DFT results

Calculations on Ca₆AgAuIn₄ (I4/mmm) with DFT-r2SCAN (remark: without LO-TO splitting) yield a highest Γ-point phonon frequency of 197 1/cm.
Calculations on In₂SeI₄ (I4/mmm) with PET-OMat-S (machine-learned potential) (remark: without LO-TO splitting) yield a highest Γ-point phonon frequency of 137 1/cm.